Simulation summary

## SiNb2N3 (P-3m1, no. 164)
PBE+D2 results
calculated VBM–CBM gap: 0.00 eV

## PbHfTa2Se8 (Cm, no. 8), lattice fixed to that of PbTiTa2Se8
HSE results
remark: doubtful: the step to a band edge, which was taken from another method's bands, may not hold here
calculated VBM–CBM gap: 0.35 eV